Simulation summary

Task: estimate the WC result for GePb8Sn (space group Imm2).
Answer: ΔHf 0.30 eV per atom

Q: What does DFT (PBEsol) give for Ag2HgS4Si (space group Pmn21)?
A: The ΔHf is -0.37 eV per atom.

Task: estimate the hybrid DFT (HSE06) result for FeLu4Zn3 (space group P4/mmm).
Answer: ΔHf -0.15 eV per atom

Q: What does DFT (PBEsol) give for Br6K2Ta (space group Fm-3m)?
A: The ΔHf is -1.41 eV per atom.

Task: estimate the optPBE-vdW result for C3La2W2 (space group C2/m).
Answer: ΔHf -0.28 eV per atom

Q: What does WC give for AlAs7B6 (space group R3)?
A: The ΔHf is 0.00 eV per atom.

Task: estimate the DFT (PBEsol) result for CoNi9Pt2 (space group P4/mmm).
Answer: ΔHf -0.04 eV per atom

Q: What does OFR2 give for Sb2Sr (space group P21/m)?
A: The ΔHf is -0.75 eV per atom.

Q: What does PET-OMAD-S (machine-learned potential) give for Mo5Ti3 (space group Imm2)?
A: The ΔHf is -0.11 eV per atom.

Task: estimate the DFT (PBEsol) result for HgPbTe2 (space group P-4m2).
Answer: ΔHf -0.07 eV per atom

Q: What does DFT (PBEsol) give for BaCu2Ga (space group R-3m)?
A: The ΔHf is -0.21 eV per atom.

Q: What does OFR2 give for SSc6SiTe4 (space group C2/m)?
A: The ΔHf is -1.30 eV per atom.

Task: estimate the DFT (r2SCAN) result for GaHf4InN2 (space group P-6m2).
Answer: ΔHf -1.23 eV per atom

Task: estimate the RPA@PBEsol result for AlCu3Ni (space group I4mm) (remark: doubtful: it includes the strain energy of another functional's geometry).
Answer: ΔHf -0.10 eV per atom

Task: estimate the MACE-MPA-0 (machine-learned potential) result for In2La2OY2 (space group I4/mmm).
Answer: ΔHf -1.21 eV per atom

Task: estimate the hybrid DFT (HSE06) result for Al4As3N2Sb (space group I-4m2).
Answer: ΔHf -0.37 eV per atom

Q: What does DFT (r2SCAN) give for ScAuAl (space group P-62m)?
A: The ΔHf is -0.84 eV per atom.

Task: estimate the DFT (r2SCAN) result for CoPbSc2 (space group P4/mmm) (remark: doubtful: it relaxed to a cell whose proportions differ from the given one's by over 8%).
Answer: ΔHf -0.39 eV per atom

Task: estimate the r²SCAN+SOC result for Al2Hf2N5Nb (space group R-3m).
Answer: ΔHf -1.44 eV per atom

Task: estimate the r²SCAN+rVV10 result for Ba2Mo2NO5 (space group P4/mmm).
Answer: ΔHf -2.46 eV per atom

Q: What does SevenNet-0 (machine-learned potential) give for Ir2Mg2ScTiZn2 (space group P-4m2)?
A: The ΔHf is -0.55 eV per atom.

Task: estimate the DFT (r2SCAN) result for AsBa4Hg2P3 (space group P1) (P1-ordered, unlike-pair fraction 44%).
Answer: ΔHf -1.01 eV per atom

Task: estimate the rev-vdW-DF2 result for CeORuSb (space group P4/nmm) (remark: doubtful: it includes the strain energy of another functional's geometry).
Answer: ΔHf -1.69 eV per atom

Q: What does PET-MAD-S 1.6 (machine-learned potential) give for S4Sn3Zn (space group R-3m)?
A: The ΔHf is -0.46 eV per atom.